| crystal | symmetry | theory | result |
|---|---|---|---|
| hexagonal Ta2PdGa3 | P63/mmc | r²SCAN | average volume of tantalum atoms by Bader partitioning 16.7 Å³; average volume of palladium atoms by Bader partitioning 17.4 Å³; average volume of gallium atoms by Bader partitioning 13.6 Å³ |
| hcp Gd | P63/mmc | r²SCAN | average volume of gadolinium atoms by Bader partitioning 33.9 Å³ |
| monoclinic Au4AlSn | C2/m | r²SCAN | average volume of gold atoms by Bader partitioning 21.4 Å³; average volume of aluminum atoms by Bader partitioning 7.4 Å³; average volume of tin atoms by Bader partitioning 17.7 Å³ |
| K7BaY2B15O30 | R32 | r²SCAN | average volume of potassium atoms by Bader partitioning 20.8 Å³; average volume of barium atoms by Bader partitioning 26.9 Å³; average volume of yttrium atoms by Bader partitioning 12.9 Å³; average volume of boron atoms by Bader partitioning 1.6 Å³; average volume of oxygen atoms by Bader partitioning 17.4 Å³ |
| rhombohedral NaTl2AsI6 | R3 | r²SCAN+rVV10 | average volume of sodium atoms by Bader partitioning 9.9 Å³; average volume of thallium atoms by Bader partitioning 35.4 Å³; average volume of arsenic atoms by Bader partitioning 18.2 Å³; average volume of iodine atoms by Bader partitioning 47.7 Å³ |
| triclinic C11H15N5O3 | P-1 | r²SCAN+rVV10 | average volume of carbon atoms by Bader partitioning 8.1 Å³; average volume of hydrogen atoms by Bader partitioning 5.2 Å³; average volume of oxygen atoms by Bader partitioning 16.5 Å³; average volume of nitrogen atoms by Bader partitioning 13.8 Å³ |
| cubic AlMo4Te4Se4 | F-43m | r²SCAN | average volume of aluminum atoms by Bader partitioning 7.7 Å³; average volume of molybdenum atoms by Bader partitioning 15.1 Å³; average volume of tellurium atoms by Bader partitioning 33.8 Å³; average volume of selenium atoms by Bader partitioning 27.0 Å³ |
| tetragonal Ba2Ag3SnBi4 | P-4m2 | r²SCAN+rVV10 | average volume of barium atoms by Bader partitioning 30.2 Å³; average volume of silver atoms by Bader partitioning 24.7 Å³; average volume of tin atoms by Bader partitioning 30.1 Å³; average volume of bismuth atoms by Bader partitioning 35.1 Å³ |
| monoclinic MgPdSn2 | P21/m | r²SCAN | average volume of magnesium atoms by Bader partitioning 7.9 Å³; average volume of palladium atoms by Bader partitioning 25.5 Å³; average volume of tin atoms by Bader partitioning 26.4 Å³ |
| monoclinic Y4FeAg | C2/c | r²SCAN | average volume of yttrium atoms by Bader partitioning 22.3 Å³; average volume of iron atoms by Bader partitioning 30.1 Å³; average volume of silver atoms by Bader partitioning 40.1 Å³ |
| orthorhombic Rb2LiNd(BO3)2 | Pbcm | r²SCAN | average volume of rubidium atoms by Bader partitioning 25.0 Å³; average volume of lithium atoms by Bader partitioning 2.9 Å³; average volume of neodymium atoms by Bader partitioning 16.4 Å³; average volume of boron atoms by Bader partitioning 1.6 Å³; average volume of oxygen atoms by Bader partitioning 17.0 Å³ |
| tetragonal Sr4Pt4Si | P42/n | r²SCAN | average volume of strontium atoms by Bader partitioning 20.5 Å³; average volume of platinum atoms by Bader partitioning 35.2 Å³; average volume of silicon atoms by Bader partitioning 11.3 Å³ |
| tetragonal ScTiCo4Al2 | P4/mmm | r²SCAN | average volume of scandium atoms by Bader partitioning 9.4 Å³; average volume of titanium atoms by Bader partitioning 9.2 Å³; average volume of cobalt atoms by Bader partitioning 17.2 Å³; average volume of aluminum atoms by Bader partitioning 7.4 Å³ |
| cubic Y12Co6Si | Im-3 | r²SCAN | average volume of yttrium atoms by Bader partitioning 19.8 Å³; average volume of cobalt atoms by Bader partitioning 25.7 Å³; average volume of silicon atoms by Bader partitioning 43.1 Å³ |
| monoclinic Cs3TlFe2Cl8 | C2 | r²SCAN+U+rVV10 | average volume of cesium atoms by Bader partitioning 39.4 Å³; average volume of thallium atoms by Bader partitioning 31.1 Å³; average volume of iron atoms by Bader partitioning 13.2 Å³; average volume of chlorine atoms by Bader partitioning 33.9 Å³ |
| tetragonal cobalt thiogallate | I-42m | r²SCAN | average volume of cobalt atoms by Bader partitioning 12.9 Å³; average volume of gallium atoms by Bader partitioning 12.5 Å³; average volume of sulfur atoms by Bader partitioning 26.5 Å³ |
| tetragonal RaGdFe2O5 | P4/mmm | r²SCAN+U | average volume of radium atoms by Bader partitioning 24.0 Å³; average volume of gadolinium atoms by Bader partitioning 13.9 Å³; average volume of iron atoms by Bader partitioning 9.5 Å³; average volume of oxygen atoms by Bader partitioning 12.6 Å³ |
| rhombohedral AsTe3 | R-3m | r²SCAN+rVV10 | average volume of arsenic atoms by Bader partitioning 22.8 Å³; average volume of tellurium atoms by Bader partitioning 30.3 Å³ |
| tetragonal Sc9In2Al | P4/mmm | r²SCAN | average volume of scandium atoms by Bader partitioning 16.4 Å³; average volume of indium atoms by Bader partitioning 40.1 Å³; average volume of aluminum atoms by Bader partitioning 37.5 Å³ |
| Co4Ni | Immm | r²SCAN | average volume of cobalt atoms by Bader partitioning 10.7 Å³; average volume of nickel atoms by Bader partitioning 10.9 Å³ |
| monoclinic C7H7ClCuNO2 | P21/c | r²SCAN+rVV10 | average volume of nitrogen atoms by Bader partitioning 12.2 Å³; average volume of hydrogen atoms by Bader partitioning 5.4 Å³; average volume of copper atoms by Bader partitioning 12.9 Å³; average volume of carbon atoms by Bader partitioning 9.0 Å³; average volume of oxygen atoms by Bader partitioning 16.9 Å³; average volume of chlorine atoms by Bader partitioning 27.7 Å³ |
| Rh2NbSn | I4/mmm | r²SCAN | average volume of rhodium atoms by Bader partitioning 17.3 Å³; average volume of niobium atoms by Bader partitioning 13.4 Å³; average volume of tin atoms by Bader partitioning 16.5 Å³ |
| monoclinic CuGaTeSe | Cc | r²SCAN+rVV10 | average volume of copper atoms by Bader partitioning 15.9 Å³; average volume of gallium atoms by Bader partitioning 16.4 Å³; average volume of tellurium atoms by Bader partitioning 35.3 Å³; average volume of selenium atoms by Bader partitioning 28.9 Å³ |
| LaY3Pd2 | Pmc21 | r²SCAN | average volume of lanthanum atoms by Bader partitioning 26.6 Å³; average volume of yttrium atoms by Bader partitioning 19.0 Å³; average volume of palladium atoms by Bader partitioning 37.6 Å³ |